First-principles data

When orthorhombic CoNiSi (Pnma) is calculated with r2SCAN-L, the density of states within about 0.4 eV of the Fermi level is 0.800 states/eV per atom.

When monoclinic IrCo4Ni (C2) is calculated with TASK, the net moment is 1.51 μB/atom.

When monoclinic CoIrPt2Cu2 (Cm) (m/n superlattice, m = 2, n = 2) is calculated with GGA-PBEsol, the density of states within about 0.4 eV of the Fermi level is 1.054 states/eV per atom, the spin polarisation near the Fermi level is -30.64 % and the largest spin moment on one atom is 1.765 μB.

We ran r2SCAN meta-GGA on hexagonal NbMoB4 (P6/mmm) (m/n superlattice, m = 1, n = 1) and found that its energy of formation is -0.51 eV/atom.

We ran MGGAC on an atomically thin sheet of Sb2SSe2 (bilayer, 180° twist, Se on top of Se) and found that its ionization energy is 5.58 eV.

We ran r2SCAN meta-GGA on tetragonal Hf2CuPd (P4mm) (m/n superlattice, m = 1, n = 1) and found that its energy of formation is -0.43 eV/atom.

When tetragonal Sc2Ir4SnGe (P4/nmm) (m/n superlattice, m = 2, n = 2) is calculated with SevenNet-0 (machine-learned potential), the energy of formation is -0.71 eV/atom.

When orthorhombic CrMnP2 (Pmn21) is calculated with r2SCAN meta-GGA (remark: doubtful: it includes the strain energy of another functional's geometry), the energy of formation is -0.49 eV/atom.